Simulation summary

formula; symmetry; system; method; remark; result
intermetallic Pt2AgGa; I4/mmm; -; MS2; doubtful: it includes the strain energy of another functional's geometry; formation energy per atom -0.35 eV/atom
CaCdAsH; P63mc; uniaxial strain ε = +1.5% along [11-20]; B1WC; -; calculated band gap 1.90 eV
Al4P3N; P-43m; -; DFT-LDA; -; bulk modulus K 106 GPa
CoSn2; I4/mcm; +2.4% uniaxial strain along [100], other dimensions held; TM; -; "near-Fermi-level density of states (DOS, window half-width ≈ 0.2 eV) 0.456 states/eV per atom; strain energy 6.398 meV atom⁻¹; stress along the uniaxial loading direction (positive for tension) 5.345 GPa"
NbMoSe3Te; P3m1; -; vdW-DF-cx; -; magnetic moment 0.00 μB/atom
intermetallic Fe2Pt3Ni; C2/m; -; DFT (PBEsol); -; average volume per atom 13.3 A^3/atom
Pb3O4 (lead oxide); Pbam; uniaxial strain ε = +3% along [010]; DFT (r2SCAN); -; calculated smallest direct gap 1.885 eV
CdHe2TiF6; Fm-3m; -; DFT-LDA; doubtful; conduction-band effective mass 6.38 m_0
YLuSi2O7; C2; -; SevenNet-l3i5 (machine-learned potential); -; bulk modulus K 145 GPa
PSI; P3m1; -; HSE06+D3; -; calculated band gap 1.74 eV
Ge2STe; Cm; (100) in-plane biaxial strain of +1.5%; B3PW91; -; calculated band gap 1.28 eV
In3BiTa4O16 (indium bismuth tantalum oxide); P1; -; hybrid DFT (HSE06); -; bulk modulus K 163 GPa
Cd3Hg2SeTe4; R3m; -; DFT (PBEsol); -; bulk modulus K 43 GPa
NaMoGa2F6 (sodium molybdenum gallium fluoride); Fm-3m; -; SevenNet-0 (machine-learned potential); -; average volume per atom 16.2 A^3/atom
MgGeS2; R-3m; -; DFT-LDA; doubtful: it includes the strain energy of another functional's geometry; formation energy per atom -0.92 eV/atom
Rb2SrPb2Se4 (rubidium strontium lead selenide); C2/m; -; PET-MAD-S 1.6 (machine-learned potential); -; average volume per atom 35.1 A^3/atom